Simulation summary

According to WC, hexagonal ZrCo3B2 (zirconium cobalt boride) (#191) has a density of states within about 0.4 eV of the Fermi level of 0.573 states/eV per atom.

According to r2SCAN meta-GGA, a neutral vacant silicon site (site 2 of 2) in monoclinic Nb2Si3C5 (#8) (cell size N_atoms = 30) has a mean outward shift of the defect site's first shell of neighbours of 0.310 Å and a largest shift of a host atom of 0.320 Å.

At the DFT-LDA level, a sheet of PbBrI (P3m1) (1 layer) shows a computed band gap of 2.53 eV.

At the MS2 level, hexagonal BN (boron nitride) (#187) (remark: doubtful) shows a hole mass (harmonic mean over directions) of 0.941 m_e.

At the DFT (PBEsol) level, the (11-20) facet of greenockite (cadmium sulfide) (10.3 Å thick) shows an ionization potential of 6.05 eV. In experiments on CdS (P63mc), the ionisation energy is 7.21 eV.

At the r2SCAN meta-GGA level, tetragonal Mg4SnPbP4 (magnesium tin lead phosphide) (#121) (remark: doubtful: the cell and its end members may not have kept one structure) shows an energy of mixing from Mg2PbP2 and Mg2SnP2 in the P-4m2 structure of 1.838 meV/atom.

At the DFT (PBE) level, the (001) facet of δ-hafnium nitride (4.5 Å thick) shows a density of states within about 0.2 eV of the Fermi level of 0.474 states/eV per atom.

According to PBE+D3(BJ), rhombohedral ordered In0.5Ga0.5S (#160) has a lattice constant a of 3.725 Å and a lattice constant c of 23.70 Å.

At the DFT (PBEsol) level, the (11-20) surface of FeCoNi (P3m1) (4.9 Å film) shows a density of states within about 0.2 eV of the Fermi level of 1.240 states/eV per atom, a spin polarisation near the Fermi level of -67.51 % and a largest spin moment on one atom of 2.880 μB.

At the SevenNet-0 (machine-learned potential) level, Sr2Ca4SnGeO2 (Cmmm) shows a transverse speed of sound in a polycrystal of 2.691 km/s and an elastic Debye temperature of 309.9 K.

At the revPBE level, CrB-type calcium monosilicide (#63) shows a density of states within about 0.2 eV of the Fermi level of 0.444 states/eV per atom.

At the DFT (PBEsol) level, tetragonal ordered Hf0.25Ti0.75O2 (#121) shows a hole mass (harmonic mean over directions) of 1.366 m_e.

At the PBE+D3(BJ) level, an isolated sheet of CdI2-type hafnium disulfide (1 ML) shows a computed smallest direct gap of 2.060 eV.

At the DFT (PBEsol) level, indium at the lithium position in hexagonal intermetallic LiHg3 (#194) (1-in-6 doping, with +1.2% equibiaxial strain parallel to (0001)) shows a lattice constant a of 6.318 Å, a lattice constant c of 4.839 Å, a mean distance from the doped site to its 12 nearest neighbours of 3.149 Å and a change in volume per atom of 2.727 %.

According to DFT (PBEsol), the (11-20) facet of hexagonal intermetallic CoCu (#187) (8.6 Å thick) has a work function of 4.57 eV.

At the r2SCAN+rVV10 level, the (110) surface of Cu (Fm-3m) (5.0 Å film) shows a density of states within about 0.2 eV of the Fermi level of 0.336 states/eV per atom.

At the PBE+D3(BJ) level, a sheet of As2Se3 (C2/m) (2 layers) shows a cleavage energy of 0.51 J/m².

At the r2SCAN+rVV10 level, Cd2SSe (R3m) (remark: doubtful: it includes the strain energy of another functional's geometry) shows an energy of formation of -0.75 eV per atom.

At the r2SCAN meta-GGA level, monoclinic Mg2Mn3O8 (magnesium manganese oxide) (#12) shows a volume of 10.1 Å³ per atom.

At the DFT-LDA level, a neutral gallium self-interstitial in trigonal ordered Ga0.5Al0.5N (#156) (36-atom simulation cell, with respect to the elemental phases) (remark: doubtful: it includes the strain energy of another functional's geometry) shows a defect formation energy of 7.99 eV.

According to DFT (PBE), trigonal Sc6InGa2N9 (scandium indium gallium nitride) (#162) has a mean electron mass of 0.46 electron masses.

According to DFT (PBEsol), a neutral vacant ruthenium site in tetragonal intermetallic RuCuAl4 (#123) (24-atom simulation cell, with respect to the elemental phases) has a defect formation energy of 2.49 eV.

According to DFT (PBE), the (11-20) facet of rhombohedral ordered In0.2Al0.8P0.4As0.6 (#160) (4.0 Å thick) has an ionization potential of 5.82 eV.

At the DFT (PBEsol) level, nitrogen at the oxygen position (next to 2 Nb) in orthorhombic Pb2FeNbO6 (lead iron niobium oxide) (#25) (dopant: N, 16.7%) (remark: not the ground state) shows a lattice constant a of 3.992 Å, a lattice constant b of 7.676 Å, a mean distance from the doped site to its 2 nearest neighbours of 2.026 Å and a change in volume per atom of -1.999 %.